Simulation summary

crystal	symmetry	case	theory	surface energy [J/m²]
NaLiZnO$_{2}$(100) surface	C2/m	15.8 Å film	DFT-HSE06	0.48